DFT results

DFT-PBEsol predicts that Li4UO5 (I4/m) has a net moment of 0.0 μB/atom.